Calculations on ordered Ba0.5Sr0.5O (space group R-3m) with an optimally tuned hybrid with spin-orbit coupling yield a calculated electronic band gap of 4.75 eV. Calculations on Mg2CdZn2S5 (space group I-4m2) with DD-r²SCANH with spin-orbit coupling yield a calculated electronic band gap of 4.12 eV. With r²SCAN, we obtain for Mg2CdSe3 (space group Cmc21) a calculated electronic band gap of 2.56 eV. With HSE06, we obtain for Tl2Ag2SnTe4 (space group Fmm2) a calculated electronic band gap of 0.98 eV. With an optimally tuned hybrid with spin-orbit coupling, we obtain for SnBeCu2Se4 (space group I-4) a calculated electronic band gap of 1.16 eV. With HSE06, we obtain for NdHBr2 (space group P6_3/mmc) (remark: 4f levels left out) a calculated electronic band gap of 4.58 eV. Calculations on RuZr3O (space group Cmcm) with r²SCAN yield a calculated electronic band gap of 0.00 eV. Calculations on Pr2O2Se (space group P-3m1) with r²SCAN (remark: 4f levels left out) yield a calculated electronic band gap of 2.53 eV.